zinc-blende BP in F-43m
functional: HSE06
B–P distance to the 4 nearest P neighbors: 1.96 Å
spring constant along the B–P axis for each of the 4 nearest P atoms: 10.1 eV/Å²